{"compound": "bcc Na(111) surface", "system": "9.6 Å thick film", "method": "r2SCAN+D3(BJ)", "remark": "doubtful: the k-mesh, or the interpolation on it, may be too coarse", "E_vac − E_F [eV]": 2.5, "expt.": "Na (Im-3m): work function 2.75 eV (very pure sample)"}
{"compound": "BaCa2RuFe2O9", "space_group": "P3m1", "method": "HSEsol", "net magnetic moment μ [μ_B/atom]": 0.8}
{"compound": "calcium palladium antimonide (Ca2Pd3Sb2)", "space_group": "No. 12", "method": "PBEsol", "ΔE_f [eV atom⁻¹]": -0.8}
{"compound": "Ag-Al compound Ag2Al", "space_group": "No. 15", "system": "(001) surface, 9.2 Å thick film", "method": "r2SCAN+SOC", "theoretical bandgap energy [eV]": 0.0}
{"compound": "mercury zinc oxide (Hg2ZnO3)", "space_group": "No. 36", "method": "HISS", "theoretical bandgap energy [eV]": 0.7}
{"compound": "hafnium tantalum aluminum carbide (HfTa2AlC2)", "space_group": "No. 194", "method": "r2SCAN", "density of electronic states g(E) within roughly 0.4 eV on either side of the Fermi level [states/eV per atom]": 0.266}
{"compound": "Pd5BiSe2", "system": "sheet", "method": "r2SCAN+SOC", "E_vac − E_F [eV]": 4.9}
{"compound": "paramelaconite (Cu4O3)", "system": "As incorporated on the O sublattice (site 2 of 2), 16.7% As doping", "method": "PBEsol", "density of electronic states g(E) within roughly 0.4 eV on either side of the Fermi level [states/eV per atom]": 0.416, "net spin magnetisation per cell [μB]": 0.000, "largest local magnetic moment (spin contribution) [μB]": 0.000}
{"compound": "LuIr3B2", "space_group": "P6/mmm", "method": "HSE06", "density of electronic states g(E) within roughly 0.4 eV on either side of the Fermi level [states/eV per atom]": 0.230}
{"compound": "V2CGe", "space_group": "No. 160", "system": "neutral vacancy on the C sublattice, 28-atom supercell", "method": "PBEsol", "density of electronic states g(E) within roughly 0.4 eV on either side of the Fermi level [states/eV per atom]": 0.627}
{"compound": "Ba3Sn2O7", "space_group": "Cmmm", "system": "S substituting for O (site 4 of 4), 1 in 14", "method": "OFR2", "theoretical widest band gap in the vicinity of the Fermi level [eV]": 1.536, "theoretical occupied-unoccupied gap [eV]": 1.536}
{"compound": "magnesium cadmium zinc sulfide (MgCd3Zn2S6)", "space_group": "No. 157", "system": "(10-10) surface, 12.0 Å thick film", "method": "PBEsol", "surface energy γ [J m⁻²]": 0.4}